DFT results

Formula & Symmetry & System & Theory & Result \\
\hline
orthorhombic Cu2GeTeS2 & Imm2, orthorhombic & (010) surface plane, Cu termination above S & r2SCAN & outward relaxation of surface Cu atoms relative to the slab center -0.48 Å \\
tetragonal GdNiSb2 & P4/nmm, tetragonal & (101) surface plane, Sb termination above NiSb & r2SCAN & outward relaxation of surface Sb atoms relative to the slab center 0.16 Å \\
tetragonal YRh2B2C & I4/mmm, tetragonal & (101) surface plane, half a plane of Y termination above Rh & r2SCAN & outward relaxation of surface Y atoms relative to the slab center -0.44 Å \\
tetragonal YbPd2Ge2 & I4/mmm, tetragonal & (103) surface plane, Pd termination above Ge & r2SCAN & outward relaxation of surface Pd atoms relative to the slab center -0.38 Å \\
orthorhombic CaAgVO4 & Pnma, orthorhombic & (010) surface plane, O termination above CaAgVO2 & r2SCAN & outward relaxation of surface O atoms relative to the slab center -0.20 Å \\
Cu2ZnSiS4 & Pmn21 & (010) surface, ending in Cu2S2 over SiS & r2SCAN & outward relaxation of surface Cu atoms relative to the slab center -0.52 Å; outward relaxation of surface S atoms relative to the slab center 0.09 Å \\
orthorhombic CoGe2 (cobalt digermanide) & Cmce, orthorhombic & (001) surface plane, half a plane of Ge termination above Ge & r2SCAN & outward relaxation of surface Ge atoms relative to the slab center -0.35 Å \\
hexagonal Tb3WO6(BO3) & P6_3, hexagonal & (10-10) surface plane, O termination above O and O & r2SCAN & outward relaxation of surface O atoms relative to the slab center 0.38 Å \\
ThRh4B4 & P42/nmc & (101) surface, ending in half a plane of Th2B2 over Rh & r2SCAN & outward relaxation of surface B atoms relative to the slab center -0.37 Å; outward relaxation of surface Th atoms relative to the slab center -0.16 Å \\
tetragonal La2YSi2 & P4/mbm, tetragonal & (100) surface plane, half a plane of Y termination above Si & r2SCAN & outward relaxation of surface Y atoms relative to the slab center -0.21 Å \\
orthorhombic La(CN2)F & Cmcm, orthorhombic & (100) surface plane, La(CN2)F termination above La(CN2)F & r2SCAN & outward relaxation of surface C atoms relative to the slab center 0.09 Å; outward relaxation of surface N atoms relative to the slab center 0.07 Å; outward relaxation of surface La atoms relative to the slab center -0.23 Å; outward relaxation of surface F atoms relative to the slab center -0.18 Å \\
ScSnO2 & R-3m & (10-11) surface, ending in half a plane of Sn over O & r2SCAN & outward relaxation of surface Sn atoms relative to the slab center -0.16 Å \\
monoclinic BaRh2Si2 & P2_1/c, monoclinic & (001) surface plane, half a plane of Ba termination above Rh, Si, Rh, Si, Si, Rh, Si, Rh, 2 Ba and Rh & r2SCAN & outward relaxation of surface Ba atoms relative to the slab center -0.03 Å \\
CoPSe & Pbca & (100) surface, ending in PSe over Co & r2SCAN & outward relaxation of surface Se atoms relative to the slab center 0.06 Å; outward relaxation of surface P atoms relative to the slab center -0.19 Å \\
orthorhombic ThAu & Cmcm, orthorhombic & (110) surface plane, Au termination above Th & r2SCAN & outward relaxation of surface Au atoms relative to the slab center -0.35 Å \\
tetragonal Ca2FeO3Cl & P4/nmm, tetragonal & (101) surface plane, O termination above Fe & r2SCAN+U & outward relaxation of surface O atoms relative to the slab center 0.01 Å \\
monoclinic CaBiO3 & P2_1/c, monoclinic & (10-1) surface plane, O termination above O and O & r2SCAN & outward relaxation of surface O atoms relative to the slab center -0.41 Å \\
rhombohedral SbSiTe3 & R-3, rhombohedral & (0001) surface plane, 3 Te termination above Si & r2SCAN+rVV10 & outward relaxation of surface Te atoms relative to the slab center 0.01 Å \\
monoclinic VB2O4 & C2/c, monoclinic & (100) surface plane, B termination above O & r2SCAN+U & outward relaxation of surface B atoms relative to the slab center -0.30 Å \\
tetragonal Sc5Te4 & I4/m, tetragonal & (100) surface plane, Te termination above Sc & r2SCAN+rVV10 & outward relaxation of surface Te atoms relative to the slab center 0.05 Å \\
YSc4O & Cmcm & (010) surface, ending in Y over Sc & r2SCAN & outward relaxation of surface Y atoms relative to the slab center 0.09 Å \\
rhombohedral Rb5InPb8 & R-3m, rhombohedral & (01-12) surface plane, RbPb termination above Rb & r2SCAN & outward relaxation of surface Rb atoms relative to the slab center -0.30 Å; outward relaxation of surface Pb atoms relative to the slab center 0.00 Å \\
austenitic Ni2FeGa & - & (100) surface plane, half a plane of FeGa termination above 2 Ni & r2SCAN & outward relaxation of surface Fe atoms relative to the slab center -0.08 Å; outward relaxation of surface Ga atoms relative to the slab center -0.12 Å \\
chalcopyrite GaAs0.5P0.5 & I-42d, tetragonal & (102) surface plane, Ga2AsP termination above Ga2AsP & r2SCAN & outward relaxation of surface Ga atoms relative to the slab center -0.43 Å; outward relaxation of surface P atoms relative to the slab center 0.17 Å; outward relaxation of surface As atoms relative to the slab center 0.26 Å \\
orthorhombic Sc3Co2Si3 & Cmcm, orthorhombic & (010) surface plane, 2 Sc termination above 2 Si & r2SCAN & outward relaxation of surface Sc atoms relative to the slab center -0.14 Å \\
X2-LSO & C2/c, monoclinic & (10-1) surface plane, O termination above O and Lu & r2SCAN & outward relaxation of surface O atoms relative to the slab center -0.12 Å \\
orthorhombic perovskite gadolinium orthogallate & - & (001) surface plane, O termination above 2 O and Gd & r2SCAN & outward relaxation of surface O atoms relative to the slab center -1.53 Å \\
FeRh2Se4 & C2/m & (100) surface, ending in half a plane of Fe over 2 Se & r2SCAN & outward relaxation of surface Fe atoms relative to the slab center -0.39 Å \\
rhombohedral RbHoSe2 & R-3m, rhombohedral & (10-14) surface plane, Se termination above RbHo & r2SCAN+rVV10 & outward relaxation of surface Se atoms relative to the slab center 0.02 Å \\
Ni3Sb4O6F6 & I-43m & (110) surface, ending in half a plane of Ni2F2 over Sb & r2SCAN+U & outward relaxation of surface F atoms relative to the slab center 0.10 Å; outward relaxation of surface Ni atoms relative to the slab center -0.25 Å \\
monoclinic InTe2Se & P2_1/m, monoclinic & (10-1) surface plane, Te (out of TeSe) termination above Se (out of TeSe) and Te & r2SCAN+rVV10 & outward relaxation of surface Te atoms relative to the slab center -0.04 Å \\
Y3Co2Ge3 & Cmcm & (100) surface, ending in Y3Co2Ge3 over Y3Co2Ge3 & r2SCAN & outward relaxation of surface Y atoms relative to the slab center -0.03 Å; outward relaxation of surface Co atoms relative to the slab center -0.07 Å \\